Relaxed structures from a DFT study of the gas-phase reaction Ru(cyclo[CHCHCHCHN])(EtCp) + Si(O)(OSiH3)3 → Ru(cyclo[C(CHCH3)CHCHCHCH])(cyclo[CHCHCHCHN]) + Si(OH)(OSiH3)3; second reactant: a molecular model of a non-bridging oxygen, surface modeled: silica

They can include metastable forms and fragments. Learned potentials proposed many of the starting structures.

A free molecule (11 C, 12 H, 1 N and 1 Ru atoms, doublet), relaxed in ωB97X-D3(BJ):
25
pbc="F F F"
Ru 0.227 -0.733 -0.053
C -0.613 3.185 -0.018
H -0.304 3.477 1
H 0.314 2.995 -0.594
H -1.118 4.046 -0.48
C -1.485 1.975 -0.01
H -2.336 1.916 -0.695
C -1.148 0.794 0.725
C -1.81 -0.487 0.63
H -2.697 -0.691 0.031
C -1.131 -1.416 1.477
H -1.408 -2.457 1.64
C -0.027 -0.735 2.087
H 0.68 -1.169 2.792
C -0.022 0.614 1.614
H 0.691 1.386 1.899
C 2.066 -1.746 -0.66
H 2.781 -2.208 0.02
C 0.956 -2.371 -1.305
H 0.644 -3.41 -1.224
C 0.355 -1.357 -2.11
H -0.499 -1.448 -2.78
N 1.036 -0.163 -1.999
C 2.067 -0.393 -1.114
H 2.779 0.396 -0.873

The products' complex (11 C, 22 H, 1 N, 4 O, 1 Ru and 4 Si atoms, doublet), relaxed in ωB97X-D3(BJ):
43
pbc="F F F"
Ru 1.029 -1.56 1.502
C 0.727 2.414 2.434
H 0.607 2.502 3.529
H 1.78 2.122 2.256
H 0.58 3.412 1.997
C -0.219 1.415 1.852
H 0.176 -1.541 -1.597
H -0.889 1.692 1.036
C -0.249 0.053 2.295
C 0.557 -0.541 3.338
H 1.281 -0.014 3.958
C 0.205 -1.922 3.455
H 0.618 -2.628 4.175
C -0.791 -2.212 2.467
H -1.265 -3.178 2.298
C -1.05 -1.012 1.738
H -1.741 -0.897 0.904
C 3.154 -1.408 0.986
H 3.902 -0.854 1.55
C 2.807 -2.786 1.131
H 3.235 -3.504 1.828
C 1.805 -3.045 0.153
H 1.308 -3.985 -0.082
N 1.533 -1.903 -0.574
C 2.348 -0.905 -0.074
H 2.325 0.091 -0.509
O -0.607 -1.229 -2.126
Si -0.972 0.335 -2.103
O 0.347 1.225 -1.753
Si 0.713 2.784 -1.417
H 1.03 3.514 -2.67
H -0.419 3.464 -0.735
H 1.904 2.796 -0.531
O -2.129 0.711 -1.011
Si -3.604 1.42 -1.152
H -4.485 0.634 -2.052
H -3.47 2.802 -1.68
H -4.2 1.468 0.207
O -1.571 0.767 -3.557
Si -1.571 0.03 -5.029
H -0.193 -0.364 -5.417
H -2.444 -1.17 -5.011
H -2.1 1.008 -6.012

The reactants' complex (11 C, 22 H, 1 N, 4 O, 1 Ru and 4 Si atoms, doublet), relaxed in ωB97X-D3(BJ):
43
pbc="F F F"
Ru 0.438 -0.868 1.404
C -0.308 3.006 1.943
H 0.572 2.678 1.369
H -0.011 3.192 2.988
H -0.656 3.961 1.523
C -1.408 1.954 1.842
H -2.288 2.257 2.439
H -1.75 1.866 0.802
C -1.017 0.595 2.338
C -1.645 -0.641 1.954
H -2.461 -0.741 1.24
C -1.028 -1.699 2.693
H -1.308 -2.751 2.654
C 0.03 -1.126 3.472
H 0.703 -1.663 4.141
C 0.037 0.293 3.239
H 0.722 1.012 3.683
C 1.431 -2.815 1.166
H 1.044 -3.642 1.76
C 2.448 -1.878 1.529
H 2.988 -1.81 2.472
C 2.655 -1.093 0.366
H 3.332 -0.247 0.25
N 1.909 -1.532 -0.683
C 1.107 -2.511 -0.191
H 0.395 -3.028 -0.833
O 0.367 0.617 -0.035
Si -0.407 0.504 -1.41
O -1.294 1.862 -1.684
Si -1.322 2.87 -2.974
H 0.02 3.457 -3.231
H -2.274 3.969 -2.665
H -1.783 2.166 -4.2
O 0.525 0.341 -2.745
Si 2.076 0.063 -3.196
H 2.301 -1.358 -3.551
H 2.287 0.872 -4.43
H 3.062 0.531 -2.191
O -1.469 -0.757 -1.436
Si -1.896 -1.736 -2.674
H -0.771 -2.63 -3.058
H -3.028 -2.581 -2.21
H -2.325 -0.961 -3.867
